added fluorine atom in amorphous Ta75Si25, in one cell, at the highest saddle of the easiest endless path, with nearby atoms Ta 2.14, Ta 2.17, Ta 2.29, Ta 2.31 Å away by r²SCAN (remark: a learned potential made the glass; no mode is imaginary here, as the unstable one also moves the host) -> vibrational frequency of F in the fixed host (lowest of three modes) 133 cm⁻¹, vibrational frequency of F in the fixed host (middle of three modes) 337 cm⁻¹, vibrational frequency of F in the fixed host (highest of three modes) 404 cm⁻¹